Simulation summary

HSE06 gives a Sn monovacancy in rutile SnO2 (defect charge -1, electron spin 1/2, point symmetry ~C1) (remark: the state is in doubt) a net unpaired spin on all oxygen atoms combined of 1.00 electrons and a net unpaired spin on all tin atoms combined of -0.01 electrons. r2SCAN on HSE06 geometries predicts that F on O's site next to a vacancy of O in α-Al2O3 (R-3c) (charge 0, spin 1/2, about C1 symmetry, nucleus: F with 3 Al at 1.77 to 2.07 Å, part of the defect, 2.53 Å from the atom with the most spin) has a site spin magnetisation (Voronoi-cell integration) of 0.087 electrons. DD-r2SCAN gives Fe substituting for La in hexagonal La2O3 (P-3m1) (lowest-energy structure taken separately for each charge) (remark: the supercell may bias an open shell's anisotropy; not checked against measurements) a strain derivative of the defect formation energy, dE_f/dε, for biaxial tension in the (001) plane, q = +2, EF at the VBM of 167 meV/%, a rate of change of the formation energy with uniaxial-stress tensile strain along [100], q = +2, Fermi energy at the valence band edge, lowest value over orientations of 16 meV/% and a max. dE_f/dε over orientations (uniaxial stress ∥ [100], tensile ε > 0, q = +2, EF = E_VBM) of 64 meV/%. HSE06-D3(BJ)//r2SCAN+rVV10 with a ωB97M-V cluster correction gives the etch step (*N)2(*NH)SiF + H2O(g) → (*N)2SiF(OH)···*NH2 (H2O adding across the Si-N back bond (to *NH)) on β-Si3N4(0001) slab covered with 6.0 F/nm² and 6.0 NH/nm² (1.50 nm² surface cell) (remark: r2SCAN+rVV10 missed its lab check on barriers) an energy barrier from the adsorbed reactants to the transition state of 1.77 eV, an energy of the transition state with respect to the infinitely separated reactants of 1.40 eV and a backward activation energy Ea,b of 0.74 eV.